Computed values

At the HSE06 on r²SCAN geometries level, InGaZnO₄ (space group R3m) doped with 3.1×10²¹ cm⁻³ H on 6.25% of the O sites (crystal with Ga and Zn in separate layers, periodic array of neutral dopants, site beside 1 Ga and 3 Zn, at the undoped r2SCAN lattice, no spin-orbit coupling) (remark: this method missed its lab check) shows a c-axis electron conductivity mass of the pristine host under equivalent rigid-band n-type doping of 1.05 m₀ and a m_opt,⊥c (undoped host, RBA, matched electron concentration) of 0.532 m₀.